When EuNi2P4 in Fddd is calculated with r2SCAN meta-GGA, the volume dependence of the magnetic moment, ∂ln m/∂ln V is 0.05 and the hydrostatic bulk modulus is 116 GPa.

We ran HSE06 hybrid DFT on Dy3Se4 in I-43d (remark: 4f levels left out) and found that its theoretical E_gap is 0.00 eV.

When full-Heusler Ni₂MnAl is calculated with r2SCAN meta-GGA, the interband ε2 at 3 eV is 7.8 and the interband ε2 at 5 eV is 6.5.

We ran r2SCAN meta-GGA on Sr₂CuAg₂ intermetallic in C2/m and found that its PDOS(EF) of strontium 4d orbitals per eV per atom of Sr is 0.63, its PDOS(EF) of copper 3d orbitals per eV per atom of Cu is 0.061 and its PDOS(EF) of silver 4d orbitals per eV per atom of Ag is 0.031.

When magnesium vanadium boride (MgVB₃) in Cmcm is calculated with r2SCAN meta-GGA, the shortest B–B distance is 1.70 angstrom, the nearest-neighbour bond length d(V–B) is 2.28 angstrom and the nearest-neighbour bond length d(Mg–B) is 2.36 angstrom.

When As2 Nb1 Si2 Ti1 in P4mm is calculated with r2SCAN meta-GGA, the unscreened Drude plasma energy is 3.55 eV, the lowest of the three principal unscreened plasma energies is 2.12 eV, the energy of the lowest plasmon mode is 19.99 eV, the solar absorptance αs (opaque) is 50 %, the visible light transmission (VLT) through a 10 nm film is 18 % and the hyperbolic bandwidth is 0.00 eV.

We ran r2SCAN meta-GGA on La₈FeAg₂ intermetallic in C2/m and found that its total magnetic moment per atom is 0.24 Bohr magnetons per atom.

When SrAg₆Au₆ intermetallic in Immm is calculated with r2SCAN meta-GGA, the maximum ρλ over the transport axes is 18.0 ×10⁻¹⁶ Ω m².

When NiPt₃ intermetallic in Imm2 is calculated with r2SCAN + spin-orbit coupling, the magnetocrystalline anisotropy constant is 2.36 MJ/m³, the magnetic anisotropy ΔE is 0.85 meV per magnetic atom, the μ₀H_a is 15 T, the hardness parameter κ is 4.49, the upper limit of the energy product is 29 kJ/m³ and the spin contribution to the magnetization is 0.38 T.

When ordered Ta₀.₅Nb₀.₅Mo in P4/mmm is calculated with r2SCAN meta-GGA, the real part of the dielectric function at 633 nm is -3.5 and the imaginary part of the dielectric function at 633 nm is 18.

When Ti₂AuGa intermetallic in P4/mmm is calculated with r2SCAN meta-GGA, the modulus of the Ti atomic spin moment with SO coupling is 0.72 μB.

When Rh₅CuAl₆ intermetallic in Immm is calculated with r2SCAN meta-GGA, the maximum ρλ over the transport axes is 30.4 ×10⁻¹⁶ Ω m².

We ran r2SCAN meta-GGA on titanium vanadium boride (Ti₃V₂B₆) in Cmmm and found that its number of 3d electrons per titanium atom in filled states is 2.9, its band center ε_3d − EF of occupied Ti states is -2.30 eV, its number of 3d electrons per vanadium atom in filled states is 3.9, its band center ε_3d − EF of occupied V states is -1.92 eV, its number of 2p electrons per boron atom in filled states is 2.6 and its band center ε_2p − EF of occupied B states is -4.13 eV.

When magnesium indium sulfide (Mg₃In₂S₆) in R3 is calculated with r2SCAN + spin-orbit coupling, the SOC-induced valence-band spin splitting is 0.00 meV and the conduction-band spin splitting is 0.00 meV.

When TiTa₄Mn₅ intermetallic in P4/mmm is calculated with r2SCAN meta-GGA, the net spin moment with SOC is 0.27 μB per formula unit.

When CoSn intermetallic in Pnma is calculated with r2SCAN meta-GGA, the elastic shear modulus is 51.4 GPa, the modulus of elasticity is 132 GPa, the Poisson ratio is 0.28, the density is 8.70 g/cm3, the hydrostatic bulk modulus is 92.9 GPa and the elastic anisotropy index Aᵁ is 3.5.